Computed values

transition-state theory on rev-vdW-DF2//r²SCAN+rVV10 (no better than guessing on published processes) predicts that the initial uptake of MoF6 with no inhibitor on bare Mo(110) surface relative to amorphous InGaZnO$_4$ with 6.9 OH nm⁻² (precursor pressure at the surface 10 Pa) (remark: this method missed its lab check on sticking probabilities; first steps on ideal surfaces, not a film's selectivity; one patch of a glass that a learned potential made; the slab has a lower form; this approach missed its lab check on selectivity; uptake on Mo(110) may be too high) has a log10 of the uptake rate on Mo(110) over that on InGaZnO4 (250 °C) of 0.0, a log10 of the uptake rate on Mo(110) over that on InGaZnO4 (400 °C) of 0.0 and a log10 of the uptake rate on Mo(110) over that on InGaZnO4 (550 °C) of 0.2.